First-principles data

Calculations on the removal of one surface atom as SiI2(g) on Si(111):H, one H on each top Si atom, after substituting I for 5.2 H per nm² (1.15 nm^2 surface supercell) with HSE06//r²SCAN+rVV10 (remark: not checked against measurements; an upper bound) yield a ΔE$_{removal}$ at the most favorable site found, with any ligands drawn from the surface of 5.57 eV.
Calculations on the removal of one surface atom as CuI2(g) on initially unpassivated copper (100) surface with iodine adsorbed to an areal density of 11.8 atoms/nm² (1.01 nm^2 surface supercell) with r²SCAN+rVV10 (remark: not checked against measurements; a rebuilt layer, which a real surface needn't reach; an upper bound) yield a ΔE$_{removal}$ at the most favorable site found, with any ligands drawn from the surface of 2.10 eV.
Calculations on the removal of one surface atom as SiCl3(g) on initially bare Si0.5Ge0.5(100), with buckled dimers (p(2×2)), after adsorbing 6.5 HCl per nm² (1.23 nm^2 surface supercell) with rev-vdW-DF2//r²SCAN+rVV10 (remark: not checked against measurements; a rebuilt layer, which a real surface needn't reach; an upper bound; one random arrangement of the alloy) yield a ΔE$_{removal}$ at the most favorable site found, with any ligands drawn from the surface of 2.82 eV.
With HSE06//r²SCAN+rVV10, we obtain for the removal of one surface atom as HfF4(g) on a-HfO$_{2}$ (6.7 OH/nm²) with 3.3 HF/nm² adsorbed (1.20 nm^2 surface supercell) (remark: not checked against measurements; a rebuilt layer, which a real surface needn't reach; an upper bound; one patch of a glass that a learned potential made) a ΔE$_{removal}$ at the most favorable site found, with any ligands drawn from the surface of 4.16 eV.
Calculations on the removal of one surface atom as AlF3(g) on initially unpassivated aluminum (110) surface with fluorine adsorbed to an areal density of 13.3 atoms/nm² (0.90 nm^2 surface supercell) with r²SCAN+rVV10 (remark: not checked against measurements; a rebuilt layer, which a real surface needn't reach; an upper bound) yield a ΔE$_{removal}$ at the most favorable site found, with any ligands drawn from the surface of 3.27 eV.
Calculations on the removal of one surface atom as ZnBr2(g) on HBr-modified wurtzite ZnO(10$\bar{1}$0) (4.5 molecules/nm² adsorbed on the clean surface) (1.34 nm^2 surface supercell) with rev-vdW-DF2//r²SCAN+rVV10 (remark: not checked against measurements; an upper bound) yield a ΔE$_{removal}$ at the most favorable site found, with any ligands drawn from the surface of 3.14 eV.
With r²SCAN+rVV10, we obtain for the removal of one surface atom as InBr3(g) on pristine InP(110) after adsorption of 8.2 HBr/nm² (1.47 nm^2 surface supercell) (remark: not checked against measurements; a rebuilt layer, which a real surface needn't reach; an upper bound) a ΔE$_{removal}$ at the most favorable site found, with any ligands drawn from the surface of 3.08 eV.
With r²SCAN+rVV10, we obtain for the removal of one surface atom as GeH2(g) on H-covered Ge(100) at 9.4 H atoms/nm², starting from the clean p(2×2) buckled-dimer surface (1.28 nm^2 surface supercell) (remark: not checked against measurements; a rebuilt layer, which a real surface needn't reach; an upper bound) a ΔE$_{removal}$ at the most favorable site found, with any ligands drawn from the surface of 4.00 eV.
With rev-vdW-DF2//r²SCAN+rVV10, we obtain for the removal of one surface atom as RhO2(g) on initially bare Rh(100), after adsorbing 10.5 O per nm² (1.15 nm² cell) (remark: not checked against measurements; a rebuilt layer, which a real surface needn't reach; an upper bound; r2SCAN+rVV10's magnetism here may be an artefact) a ΔE$_{removal}$ at the most favorable site found, with any ligands drawn from the surface of 5.64 eV.